{"compound": "a single Zn adatom at an A step (with a square microfacet) of Co(0001)", "method": "RPBE", "dNN(Co) at the step foot [Å]": 2.54, "Bader charge at the step's foot [e]": 0.13, "absolute Hirshfeld spin magnetic moment at the base of the step [Bohr magnetons]": 0.08}